DFT results

According to r2SCAN+rVV10, In3GaN2Sb2 (space group Pm) has a density of states within about 0.2 eV of the Fermi level of 0.264 states/eV per atom.
According to r²SCAN, AlCo3Mo2 (space group P4/mmm) has a volume of 12.2 Å³/atom.
According to r2SCAN+D3(BJ), ScNb3C2P2 (space group P3m1) has a computed band gap of 0.00 eV.
According to PBEsol+D3(BJ), InHg2CsTe4 (space group I222) (remark: doubtful: it relaxed to a cell whose proportions differ from the given one's by over 8%) has a formation energy of -0.34 eV/atom.
According to MACE-MPA-0 (machine-learned potential), Sc4SiGeSe2 (space group P2/m) has a volume of 20.7 Å³/atom.
According to MACE-MPA-0 (machine-learned potential), Al2Ti5V (space group R-3m) has a bulk modulus of 126 GPa.
At the RPA@PBEsol level, IrTi3 (space group Fm-3m) (remark: not the ground state; doubtful: it includes the strain energy of another functional's geometry) shows an energy relative to the Pm-3n structure of 36.03 meV/atom.
According to rev-vdW-DF2, PtZrHfS3Se3 (space group Cm) has an onset of strong absorption (10 per μm) of 1.264 eV, a reflectance at 589 nm of 43.58 %, a refractive index at 589 nm of 3.785, a refractive index at 193 nm of 1.824 and an extinction coefficient at 193 nm of 1.891.